Calculated properties

At the harmonic transition-state theory on r2SCAN+rVV10//rev-vdW-DF2 level, the reaction MoCl5* → MoCl4* + Cl* on Mo(110) precovered with 5.3 H per nm² (1.12 nm² cell) (remark: the same calculation in rev-vdW-DF2 missed its lab check on clean surfaces' barriers; may be too fast, as any rise to the separated fragments isn't counted; further bonds break past the saddle) shows a log10 of the reaction probability per collision from the gas (300 °C, if the layer doesn't block it) of 0.0.
At the HISS level, Al on Si's site next to a vacancy of Si in diamond cubic Si [Fd-3m] (net spin 0 μB at charge +1 and 1 μB at charge 0) (remark: such barriers missed their lab check, and real ones can be far lower) shows a classical capture barrier from the configuration-coordinate curves (hole capture at charge 0) of 0.25 eV and a Marcus capture barrier (hole capture at charge 0) of 0.20 eV.
According to HSE06 on r2SCAN geometries, an In atom (neighbours O at 2.09, 2.14 and 2.15 Å; nearest metal Ga at 2.95 Å; 1.79 Å from the defect) with the most spin in its sphere at an O vacancy holding one H (charge 0; as H on metal; the missing O was bonded to 2 In and 1 Ga; nearest metals Ga at 1.6 Å, In at 1.8 Å, In at 3.2 Å, Ga at 3.2 Å and Zn at 3.5 Å) in non-crystalline In–Ga–Zn oxide with [In]:[Ga]:[Zn] = 2:1:2 (remark: a learned potential made the glass; this form is never the stable one in HSE06) has a net s spin on the atom (in its PAW sphere) of 0.197 electrons, a net p spin on the atom (in its PAW sphere) of 0.095 electrons and a net d spin on the atom (in its PAW sphere) of 0.003 electrons.
At the r2SCAN on r2SCAN+rVV10 geometries level, a surface O atom (bonded to 3 Zr; 1.8 Å below the surface's top heavy atom; one of 4 alike) of fluorinated monoclinic ZrO2(001), with 7.5 bridging F per nm² shows a Bader charge of O (ground state) of -1.32 e and a Bader charge of O (with the core hole, counting its charge) of -0.81 e.